* Rb$_{2}$CdSnCl$_{6}$ in R$\bar{3}$, rhombohedral, (10$\bar{1}$0) surface plane, slab thickness = 6.6 Å: TASK EA 2.09 eV
* Ag$_{2}$GeSiS$_{4}$ in Pmn2$_{1}$, orthorhombic, (110) surface plane, slab thickness = 10.3 Å: DFT-HSE06 EA 3.23 eV